First-principles data

With HSE06 ΔSCF on r2SCAN geometries, we obtain for the complex formed by yttrium on the zirconium site and a vacant oxygen site (YZr–VO) in ZrSiO4 in I4_1/amd, No. 141 (charge +1, atom: Y with 7 O at 2.15 to 2.38 Å, part of the defect) (remark: such values missed their lab check, which had only other elements) an Y 3d BE shift referenced to the yttrium-on-zirconium defect with charge -1 of 0.99 eV.
Calculations on the complex formed by yttrium on the germanium site and yttrium on the germanium site (YGe–YGe) in alpha-quartz GeO2 in P3_121, No. 152 (charge 0, atom: Y with 7 O at 2.10 to 3.02 Å, part of the defect) with PBEsol ΔSCF on r2SCAN geometries (remark: such values missed their lab check, which had only other elements) yield an Y 3d BE shift referenced to the yttrium-on-germanium defect with charge -1 of 1.91 eV.
With PBEsol ΔSCF on r2SCAN geometries, we obtain for the complex formed by yttrium on the lanthanum site and a hydrogen interstitial defect (Y(La)–H(i)) in hexagonal La2O3 (charge -1, atom: Y with 7 O at 2.20 to 2.85 Å, part of the defect) (remark: such values missed their lab check, which had only other elements) an Y 3d BE shift referenced to the yttrium-on-lanthanum defect with charge 0 of -0.20 eV.
Calculations on the complex formed by a vacant oxygen site and a hydrogen interstitial defect (Va(O)–H(i)) in bixbyite Y2O3 (charge +1, atom: Y with 5 O at 2.19 to 2.30 Å and 1 H at 2.38 Å, 2.4 Å from the defect) with HSE06 ΔSCF on r2SCAN geometries (remark: such values missed their lab check, which had only other elements; the H fills the vacancy) yield an Y 3d core-level shift relative to the same site in the perfect crystal of 0.45 eV and an Y 3d core-level binding energy shift relative to the average over Y sites in the perfect crystal of 0.42 eV.
With HSE06 ΔSCF on r2SCAN geometries, we obtain for the complex formed by magnesium on the aluminum site and yttrium on the aluminum site (MgAl–YAl) in wurtzite AlN (charge -1, atom: Y with 5 N at 2.12 to 2.90 Å, part of the defect) (remark: such values missed their lab check, which had only other elements) an Y 3d BE shift referenced to the yttrium-on-aluminum defect with charge 0 of -0.66 eV.
With HSE06 ΔSCF on r2SCAN geometries, we obtain for the complex formed by yttrium on the hafnium site and a vacant oxygen site (YHf–VO) in monoclinic HfO2 (charge -1, on the O site with 3 Hf at 2.04 to 2.14 Å, atom: Y with 6 O at 2.16 to 2.40 Å, part of the defect) (remark: such values missed their lab check, which had only other elements) an Y 3d BE shift referenced to the yttrium-on-hafnium defect with charge -1 of -0.28 eV.
With PBEsol ΔSCF on r2SCAN geometries, we obtain for the complex formed by oxygen on the fluorine site and yttrium on the calcium site (OF–YCa) in fluorite CaF2 (charge 0, atom: Y with 1 O at 2.09 Å and 7 F at 2.31 to 2.46 Å, part of the defect) (remark: such values missed their lab check, which had only other elements) an Y 3d BE shift referenced to the yttrium-on-calcium defect with charge +1 of -1.60 eV.
With r2SCAN ΔSCF, we obtain for Ge on Al's site next to Y on Al's site in alpha-Al2O3 in R-3c (charge -1, atom: Y with 9 O at 2.05 to 3.07 Å, part of the defect) (remark: such values missed their lab check, which had only other elements) an Y 3d BE shift referenced to the yttrium-on-aluminum defect with charge 0 of -0.42 eV, an initial-state Y 3d binding-energy shift with respect to the Y_Al defect with charge 0 of -0.32 eV and a final-state component of the Y 3d CLS (vs. Y_Al with q = 0) of -0.10 eV.